Computed values

hafnon (hafnium silicate), H_{i}-N_{O} pair, charge -1, spin 1/2, about C1 symmetry, nucleus: O with 1 Si at 1.60 Å and 2 Hf at 2.18 to 2.22 Å, 2.18 Å from the atom with the most spin / HSE06 (remark: this charge is never the stable one; the sign means little, as η is near 1) / oxygen-17 quadrupole coupling constant (QCC) 2.93 MHz / η 0.91
bixbyite indium(III) oxide, V_{O}, charge +1, spin 1/2, about C1 symmetry, nucleus: O with 4 In at 2.15 to 2.28 Å, 2.15 Å from the atom with the most spin / DD-PBE0 on HSE06 geometries (remark: probably depends on the cell's size; the sign means little, as η is near 1) / oxygen-17 quadrupole coupling constant (QCC) -1.45 MHz
monoclinic hafnia (space group P2_1/c), Au_{Hf}, charge +2, spin 1/2, about C1 symmetry, nucleus: O with 4 Hf at 2.15 to 2.24 Å, 2.52 Å from the atom with the most spin / r²SCAN on HSE06 geometries / oxygen-17 quadrupole coupling constant (QCC) -0.57 MHz / site spin magnetisation (Voronoi-cell integration) 0.032 electrons
theta-aluminum oxide, V_{Al}, charge 0, spin 3/2, on the Al site with 4 O at a mean 1.77 Å, about C2 symmetry, nucleus: O with 3 Al at 1.75 to 1.85 Å, 2.7 Å from the atom with the most spin, mean of 2 alike / r²SCAN on HSE06 geometries (remark: the ground state is unsure) / oxygen-17 quadrupole coupling constant (QCC) 3.43 MHz / site spin magnetisation (Voronoi-cell integration) 0.026 electrons
α-quartz GeO2 (space group P3121), N on O's site, charge +1, spin 1, about C1 symmetry, nucleus: O with 2 Ge at 1.72 to 1.76 Å, 2.85 Å from the atom with the most spin / r²SCAN on HSE06 geometries (remark: a lower, rearranged state exists) / oxygen-17 quadrupole coupling constant (QCC) -7.27 MHz / site spin magnetisation (Voronoi-cell integration) 0.022 electrons
cubic yttria, V_{Y}, charge -2, spin 1/2, on the Y site with 6 O at a mean 2.28 Å, about C1 symmetry, nucleus: O with 4 Y at 2.26 to 2.33 Å, 2.79 Å from the atom with the most spin / r²SCAN on HSE06 geometries (remark: this charge is never the stable one) / oxygen-17 quadrupole coupling constant (QCC) -1.55 MHz / site spin magnetisation (Voronoi-cell integration) 0.059 electrons
monoclinic ZrO2 (space group P21/c), C on O's site, charge +2, spin 1, on the O site with 3 Zr at a mean 2.09 Å, about C1 symmetry, nucleus: O with 4 Zr at 2.15 to 2.28 Å, 2.67 Å from the atom with the most spin / r²SCAN on HSE06 geometries (remark: this charge is never the stable one; the ground state is unsure) / oxygen-17 quadrupole coupling constant (QCC) -0.55 MHz / site spin magnetisation (Voronoi-cell integration) 0.040 electrons
IGZO (InGaZnO4) (space group P2/m), V_{Zn}-Si_{Ga} pair, Ga and Zn ordered in rows, charge 0, spin 1/2, about C1 symmetry, nucleus: O with 1 Ga at 1.89 Å and 1 Zn at 1.99 Å, with the most spin / r²SCAN on HSE06 geometries (remark: this charge is never the stable one) / oxygen-17 quadrupole coupling constant (QCC) -11.9 MHz / site spin magnetisation (Voronoi-cell integration) 0.762 electrons
rutile titanium dioxide, Cu_{Ti}, charge +2, spin 5/2, about C1 symmetry, nucleus: O with 2 Ti at 1.90 Å and 1 Cu at 1.95 Å, 1.95 Å from the atom with the most spin / r²SCAN on HSE06 geometries (remark: a lower, rearranged state exists) / oxygen-17 quadrupole coupling constant (QCC) -3.51 MHz / site spin magnetisation (Voronoi-cell integration) 0.143 electrons
HfZrO4 (space group Pc), vacancy of O next to a vacancy of O, polar orthorhombic phase, Hf and Zr in alternate (001) planes, charge +1, spin 1/2, on the O site with 1 Hf and 2 Zr at a mean 2.11 Å and the O site with 2 Hf and 2 Zr at a mean 2.19 Å, about C1 symmetry, nucleus: O with 2 Zr at 2.06 to 2.13 Å and 1 Hf at 2.15 Å, 2.13 Å from the atom with the most spin / r²SCAN on HSE06 geometries / oxygen-17 quadrupole coupling constant (QCC) 0.78 MHz / site spin magnetisation (Voronoi-cell integration) 0.041 electrons
α-quartz silica (space group P3_221), H_{i}-As_{Si} pair, charge +1, spin 1/2, about C1 symmetry, nucleus: O with 1 Si at 1.66 Å and 1 As at 1.73 Å, 1.73 Å from the atom with the most spin / r²SCAN on HSE06 geometries (remark: this charge is never the stable one) / oxygen-17 quadrupole coupling constant (QCC) -7.12 MHz / site spin magnetisation (Voronoi-cell integration) 0.208 electrons
sinoite (disilicon dinitride oxide), V_{N}, charge +2, spin 1/2, about C1 symmetry, nucleus: O with 2 Si at 1.59 to 1.67 Å, 3.64 Å from the atom with the most spin / r²SCAN on HSE06 geometries (remark: this charge is never the stable one) / oxygen-17 quadrupole coupling constant (QCC) -5.37 MHz / site spin magnetisation (Voronoi-cell integration) 0.037 electrons
beta-Ga2O3 (space group C2/m), F on O's site next to a vacancy of Ga, charge 0, spin 1, on the Ga site with 4 O at a mean 1.84 Å and the O site with 3 Ga at a mean 1.91 Å, about C1 symmetry, nucleus: O with 3 Ga at 1.86 to 2.01 Å, 4.91 Å from the atom with the most spin / r²SCAN on HSE06 geometries (remark: the sign means little, as η is near 1) / oxygen-17 quadrupole coupling constant (QCC) -4.99 MHz
zinc oxide (ZnO), As_{O}, charge 0, spin 1/2, about Cs symmetry, nucleus: O with 4 Zn at 1.96 to 1.98 Å, 3.32 Å from the atom with the most spin, mean of 2 alike / r²SCAN on HSE06 geometries / oxygen-17 quadrupole coupling constant (QCC) -0.94 MHz / site spin magnetisation (Voronoi-cell integration) 0.032 electrons
wurtzite GaN (space group P63mc), O on N's site next to interstitial F, charge +1, spin 1/2, about C1 symmetry, nucleus: O with 4 Ga at 1.94 to 2.14 Å, part of the defect, 3.91 Å from the atom with the most spin / r²SCAN on HSE06 geometries (remark: this charge is never the stable one) / oxygen-17 quadrupole coupling constant (QCC) -2.30 MHz / site spin magnetisation (Voronoi-cell integration) 0.001 electrons